Crystal  Space group  System  Method  Remark  Result
W  Im-3m  free-standing 0.8 nm diameter [110] nanowire, periodic cell of 14 atoms, current parallel to the wire, at 300 K  r2SCAN  not checked against measurements; magnetic here, unlike the bulk, perhaps spuriously; functionals differ widely on its moments; another spin state competes; the k-mesh may miscount a channel  conductance in the ballistic limit 4.66 G₀; G_ballistic/A 0.724 ×10¹⁵ S/m²; ballistic conductance per area normalized to the bulk value 0.915; conductivity ratio σ/σ_bulk assuming equal, constant relaxation times 0.293; majority-spin fraction of the ballistic conductance 37 %
zinc-blende AlAs  F-43m  Ga on Al's site, neutral, 1e20 defects/cm³  r²SCAN + T-matrix and Boltzmann transport  this method missed its lab check  lattice thermal conductivity κ_L at 200 K 84.7 W/(m·K); lattice thermal conductivity κ_L at 400 K 45.2 W/(m·K); lattice thermal conductivity κ_L at 600 K 30.4 W/(m·K)
aq. HO2⁻ oxidation of Si(GeH3)F2-GeH3 (Si-Ge bond, cluster model for SiGe)  -  3 extra explicit H2O, [etchant] = 1 M, multistep oxidation pathway  LC-ωPBE-D3(BJ)/SMD//B3LYP-D4  this method missed its lab check; no saddle was found, so a constrained structure stands in for it; in ωB97M-V/SMD it lies below a neighboring minimum, so is no barrier from that side  ΔG‡(TS1) vs. separated reactants (Si–O formation, 25 °C) 22.6 kJ/mol
vacuum-separated Hf0.5Zr0.5O2 (111) slab containing 8 cation planes and constructed from the non-centrosymmetric orthorhombic structure (space group Pca2_1)  -  polar axis c, Hf and Zr in alternate planes, in-plane lattice relaxed, with areas as cut, bare  r²SCAN+rVV10  not checked against measurements  normalised mid-film polar displacement δ/δ_bulk along the bulk displacement direction 77 %; mid-film cation–anion polar displacement (in-plane magnitude) 0.227 Å; mid-slab polar offset of cations from anions in the direction of the positive surface 0.060 Å